We ran HSE06 on VWGe in No. 189 (remark: doubtful: it includes the strain energy of another functional's geometry) and found that its enthalpy of formation is -0.04 eV/atom.
When Sr3SnO4 in No. 38 is calculated with LDA, the enthalpy of formation is -2.90 eV/atom.
When thortveitite (Sc2Si2O7) in No. 12 is calculated with MACE-MPA-0 (machine-learned potential), the enthalpy of formation is -3.34 eV/atom.
When W3Ru in No. 71 is calculated with LDA (remark: doubtful: it includes the strain energy of another functional's geometry), the enthalpy of formation is 0.17 eV/atom.
We ran LDA on In4P2AsSb in No. 156 and found that its enthalpy of formation is -0.14 eV/atom.
We ran LDA on Hf4Se4Te3S in No. 156 (remark: doubtful: it includes the strain energy of another functional's geometry) and found that its enthalpy of formation is -1.15 eV/atom.
When Pd3Al2 in I4/mmm is calculated with r2SCAN+rVV10 (remark: doubtful: it includes the strain energy of another functional's geometry), the enthalpy of formation is -0.86 eV/atom.
We ran r²SCAN on ScAgSn in No. 186 and found that its enthalpy of formation is -0.51 eV/atom.
When AlSiO3 in No. 162 is calculated with MS-PBEl, the enthalpy of formation is -2.68 eV/atom.
When MgNiCuZn in No. 216 is calculated with SCAN (remark: doubtful: it includes the strain energy of another functional's geometry), the enthalpy of formation is -0.14 eV/atom.
When Y3ScC2S2 in No. 156 is calculated with PET-OMat-S (machine-learned potential), the enthalpy of formation is -1.31 eV/atom.
We ran SevenNet-l3i5 (machine-learned potential) on Co2AlGe2 in No. 164 and found that its enthalpy of formation is -0.34 eV/atom.
We ran LDA on Sc3AuO6 in P-1 (remark: doubtful: it includes the strain energy of another functional's geometry) and found that its enthalpy of formation is -3.04 eV/atom.
When Sc2CuAgSe4 in No. 8 is calculated with PBEsol, the enthalpy of formation is -1.08 eV/atom.
When Ni5Sn in No. 65 is calculated with MACE-MPA-0 (machine-learned potential), the enthalpy of formation is -0.09 eV/atom.
When TaRu2Si in No. 123 is calculated with PBEsol, the enthalpy of formation is -0.55 eV/atom.
We ran vdW-DF2 on HgZn3SSe3 in No. 156 (remark: doubtful: it includes the strain energy of another functional's geometry) and found that its enthalpy of formation is -0.60 eV/atom.
When Pb7SnSe8 in Fm-3m is calculated with LDA (remark: doubtful: it includes the strain energy of another functional's geometry), the enthalpy of formation is -0.50 eV/atom.
We ran SevenNet-0 (machine-learned potential) on ScIr2Ga4 in No. 166 and found that its enthalpy of formation is -0.65 eV/atom.
We ran PBEsol on Sc3As2 in R-3m and found that its enthalpy of formation is -1.03 eV/atom.
When W2Ti4C5Si in No. 156 is calculated with r²SCAN, the enthalpy of formation is -0.30 eV/atom.
When Zr5Nb3 in P4/mmm is calculated with r²SCAN, the enthalpy of formation is 0.12 eV/atom.
When TaVSi2As2 in No. 99 is calculated with MS2 (remark: doubtful: it includes the strain energy of another functional's geometry), the enthalpy of formation is -0.46 eV/atom.
When K4Na2PBi in P-6m2 is calculated with WC, the enthalpy of formation is -0.33 eV/atom.